| Formula | System | Functional | Remark | Intrinsic-atomic-orbital (IAO) charge of C (ground state) [e] |
|---|---|---|---|---|
| SiO2 film on (1-100)-oriented 4H-SiC | C atom (bonded to 3 Si at 1.84 to 1.85 Å; 0.0 Å from the defect's centre; 0.4 Å into the 4H-SiC from the interface) at a C dangling bond (backed by three Si) (charge 0; spin moment 1 μB; 0.4 Å into the 4H-SiC from the interface) in a stack | DFT-HSE06 | one small model of the interface | -0.83 |